Computed values

Formula	Symmetry	Case	Method	Remark	Result
monoclinic HfO2	-	F_{i}–H_{i} pair, net magnetization 0 μB (q = 0), 1 μB (q = -1)	DD-r2SCAN + one-dimensional multiphonon theory with HSE06 coupling	one charge is never the lowest (negative U); from an extrapolated curve; such values missed their lab check badly, and real capture can be far faster	direct multiphonon capture cross-section at 300 K (electron capture at charge 0) 1.2e-14 cm²
wurtzite AlN	P63mc, hexagonal	point defect C_{N}, charge +2, spin 1/2, about Cs symmetry, nucleus: Al with 4 N at 1.88 to 1.91 Å, 4.96 Å from the atom with the most spin, mean of 2 alike	r2SCAN on HSE06 geometries	this charge is never the stable one; the ground state is unsure	quadrupole coupling eQVzz/h of ²⁷Al -2.25 MHz; net spin on the atom (in its Voronoi cell) 0.005 electrons
rock salt-type AlN:Dy (33.3% of cations)	-	fully relaxed, single Al32Dy16N48 SQS	r2SCAN+rVV10	-	effective coordination number of Al 4.7; mean bond length of Al 2.011 Å; effective coordination number of Dy 5.4; mean bond length of Dy 2.335 Å; effective coordination number of N 4.2; mean bond length of N 2.066 Å
gas-phase electron-impact dissociative ionization Al(CF3)Cl2 + e⁻ → Al(CF3)Cl⁺ (rearranged) + Cl + 2e⁻	-	-	ωB97M-V//ωB97X-D3(BJ)	not checked against measurements	thermochemical threshold energy at 0 K 11.40 eV
GaP	F-43m, cubic	Li in an interstitial site at the intrinsic (111) stacking fault, +1 charge state, referenced to its preferred bulk site on the energetically favored side of the polar fault	r2SCAN (VASP)	not checked against measurements; uncertain by about 0.005 eV from the potential step across the fault	site energy (1.5 Å from the fault's middle towards the anion face, beside 1 P and 1 Ga) 0.607 eV; site energy (1.6 Å from the fault's middle towards the cation face, beside 3 P and 3 Ga) -0.005 eV; site energy (4.3 Å from the fault's middle towards the anion face, beside 4 P) -0.011 eV; site energy (4.3 Å from the fault's middle towards the cation face, beside 4 Ga and 6 P) 0.219 eV; site energy (5.1 Å from the fault's middle towards the cation face, beside 4 P) -0.004 eV; site energy (10.7 Å from the fault's middle towards the anion face, beside 4 P) 0.001 eV
wurtzite GaN with Si on 12.5% of the cation sites and compensating vacancies on 4.17% of the cation sites	-	stress-free, one quasi-random Ga40Si6N48 cell	r2SCAN	not checked against measurements	longitudinal sound speed along c at open circuit 8.24 km/s
OSG (SiCOH) with one methyl group per Si atom (modeled as Si22C22O33H66)	-	reaction Si-O + H2 → Si-H + H-O of one molecule with one Si-O bond, attack on Si bonded to 3 O and 1 C, cleaving one 1.63 Å bond to O that bridges 2 Si at 132°, site chosen for low TS energy	r2SCAN on r2SCAN+rVV10 geometries	the same calculation in r2SCAN+rVV10 missed its lab check on reaction energies; the glass is a bond-switching model	reaction energy (from the free gas and the empty glass, negative if favourable) 1.36 eV
CH2CHCH2 on the Co/Si-terminated (100) surface of CoSi at an initial SiCl coverage of 8.5 nm⁻²	-	periodic surface cell of 1.17 square nanometres	RPBE//rev-vdW-DF2	the same calculation in rev-vdW-DF2 missed its lab check on clean surfaces; the program warned about an electronic state; an adsorbed state may be short-lived; the search may have missed a lower arrangement of the layer; it binds differently on the clean surface	change in adsorption energy from the clean surface (positive if weaker) 1.72 eV
amorphous HfO2 with one added Ru atom	-	energetically preferred site of each cell, arithmetic mean over cells	HSE06 on r2SCAN geometries	not checked against measurements; a learned potential made the glass	transition level above valence band (+4/+3) 1.74 eV; transition level above valence band (+3/+2) 2.24 eV; transition level above valence band (+2/+1) 3.18 eV; transition level above valence band (+1/0) 3.25 eV; transition level above valence band (0/-1) 4.53 eV
the gas-phase ion-pair formation e⁻ + Rh(iPr-amd)(CO) → Rh(iPr-amd)⁻ + CO⁺ + e⁻	-	iPr-amd: N,N'-diisopropylacetamidinato	PBE0-D3(BJ)//ωB97X-D3(BJ)	not checked against measurements; a ground state's spin is unsure	thermochemical threshold energy at 0 K 16.05 eV
non-crystalline In–Ga–Zn oxide with [In]:[Ga]:[Zn] = 2:3:1	-	O atom (bonded to 1 In and 2 Ga; 3.73 Å from the defect) at interstitial H (charge -1; as H on metal; nearest metals In at 1.8 Å, Ga at 1.8 Å, Zn at 2.8 Å, Ga at 3.0 Å and In at 3.1 Å)	HSE06 on r2SCAN geometries	such values missed their lab check; a learned potential made the glass; usually not the lowest form at this charge	quadrupole coupling C_Q of ¹⁷O 5.52 MHz
InGaZnO4	P2/m, monoclinic	N_{O}–N_{O} pair, Ga and Zn ordered in rows, charge +3, spin 1/2, on the O site with 2 Ga and 2 Zn at a mean 1.99 Å and the O site with 1 Ga and 3 In at a mean 2.15 Å, about Cs symmetry, nucleus: Zn with 3 O at 1.92 to 1.94 Å, 3.22 Å from the atom with the most spin, mean of 2 alike	r2SCAN on HSE06 geometries	the isotropic part lacks core polarization	isotropic ⁶⁷Zn hyperfine coupling a 6.15 MHz; axial ⁶⁷Zn hyperfine coupling b (A∥ = a + 2b) 1.31 MHz